Computed values

Formula; System; Functional; Remark; Result
a-Si₃N₄ (4.3 F nm⁻², 4.3 NH nm⁻²); etch step (*N)2(*NH)SiF + HCl(g) → (*N)(*NH)SiClF + *NH (HCl breaking the Si-N back bond (to *N)), at the Si that starts bonded to F at 1.59, N at 1.69, N at 1.80 and N at 1.84 Å, whose 1.80 Å bond breaks, 1.16 nm² cell; rev-vdW-DF2//r²SCAN+rVV10; "r2SCAN+rVV10 missed its lab check on barriers; its edge-sharing tetrahedra may be unusually reactive; one patch of a glass that a learned potential made; one site of one small amorphous model; the surface is metastable, as it has a lower form"; "activation energy from the adsorbed state 1.12 eV; transition state energy ETS referenced to the free reactants 0.73 eV"
otherwise clean Ge(001)-2×1; "reaction AsHC(CH3)3* → AsH* + H* + CH2C(CH3)2(g) (β-hydride elimination; the group's β H atom goes to a surface Ge atom that is two bonds from its site) at the two atoms of one dimer (Ge-AsHC(CH3)3 and Ge-H), 2.56 nm² cell"; HSE06-D3(BJ)//r²SCAN+rVV10; "not checked against measurements; a lower path may exist"; "Ea 2.55 eV; energy barrier of the reverse surface reaction, from adsorbed products 1.51 eV"